| Crystal | Space group | Theory | Result |
|---|---|---|---|
| Ag1 Cl4 Cs1 Tl2 | #63 | r2SCAN+rVV10 | average Bader charge of Cs 0.87 e; average Bader charge of Tl 0.73 e; average Bader charge of Ag 0.54 e; average Bader charge of Cl -0.72 e |
| Au2 Ca1 F8 | #97 | r2SCAN | average Bader charge of Ca 1.73 e; average Bader charge of Au 1.57 e; average Bader charge of F -0.61 e |